Simulation summary

α-alumina, defect pair of a carbon dopant on an oxygen site and a nitrogen dopant on an oxygen site (C(O)–N(O)), 0 charge state, S = 1/2, symmetry close to C1 | HSE | net spin on all the Al atoms: 0.14 electrons | net spin on all the C atoms: 0.62 electrons | net spin on all the N atoms: 0.08 electrons | net spin on all the O atoms: 0.16 electrons
wurtzite AlN (P63mc), B on Al's site next to a vacancy of Al, charge 0, spin 3/2, about C1 symmetry | HSE | net spin on all the Al atoms: 0.01 electrons | net spin on all the B atoms: -0.01 electrons | net spin on all the N atoms: 3.00 electrons
silicon-I, defect pair of substitutional aluminum and cobalt in an interstitial position (Al(Si)–Coᵢ), net charge 0, S = 1 spin state, roughly trigonal (C_3v) | PBEsol on HSE06 geometries | net spin on all the Al atoms: 0.10 electrons | net spin on all the Co atoms: 1.29 electrons | net spin on all the Si atoms: 0.61 electrons
alpha-quartz silica, defect pair of an aluminum dopant on a silicon site and fluorine in an interstitial position (Al(Si)–Fᵢ), -1 charge state, S = 1/2, symmetry close to C1 | HSE | net spin on all the Al atoms: 0.00 electrons | net spin on all the F atoms: 0.24 electrons | net spin on all the O atoms: 0.77 electrons | net spin on all the Si atoms: -0.01 electrons